Computed values

ZrMo3V2N6 in P3m1 | PET-OMat-S (machine-learned potential) (remark: without LO-TO splitting) | highest-frequency Γ mode without LO–TO splitting: 596 cm-1
C8H7Cl4N2O2 in P21/m, at 1.5 GPa | rVV10 (remark: without LO-TO splitting) | highest-frequency Γ mode without LO–TO splitting: 3411 cm-1
trigonal MoWTiSe6 in P3m1 | GFN1-xTB (tight binding) (remark: doubtful: it relaxed to a cell whose proportions differ from the given one's by over 8%; without LO-TO splitting) | highest-frequency Γ mode without LO–TO splitting: 293 cm-1
monoclinic C8H6S2 in P2_1/c | r2SCAN+D3(BJ) (remark: without LO-TO splitting) | highest-frequency Γ mode without LO–TO splitting: 3246 cm-1
MgIr2Ga2 in P4/mbm | PBEsol (remark: without LO-TO splitting) | highest-frequency Γ mode without LO–TO splitting: 287 cm-1
monoclinic Mg2Ge2P3As in C2 | PBEsol (remark: without LO-TO splitting) | highest-frequency Γ mode without LO–TO splitting: 376 cm-1
cubic RuNdCa2O6 in Fm-3m | SevenNet-l3i5 (machine-learned potential) (remark: without LO-TO splitting) | highest-frequency Γ mode without LO–TO splitting: 819 cm-1
monoclinic C10H2I2O2S2 in P2_1/c, at a pressure of 6 GPa | r2SCAN+D3(BJ) (remark: without LO-TO splitting) | highest-frequency Γ mode without LO–TO splitting: 3237 cm-1
C6H10N2O4 in Ibam, at 4.5 GPa | HSE06+D3(BJ) (remark: without LO-TO splitting) | highest-frequency Γ mode without LO–TO splitting: 3304 cm-1
rhombohedral PtCoGeSi3 in R3m | MACE-MPA-0 (machine-learned potential) (remark: without LO-TO splitting) | highest-frequency Γ mode without LO–TO splitting: 359 cm-1
rhombohedral Al2Ga2B3As7 in R3m | MACE-MPA-0 (machine-learned potential) (remark: without LO-TO splitting) | highest-frequency Γ mode without LO–TO splitting: 506 cm-1
tetragonal Ag2Ca2STeF2 in P4mm | r2SCAN+rVV10 (remark: without LO-TO splitting) | highest-frequency Γ mode without LO–TO splitting: 326 cm-1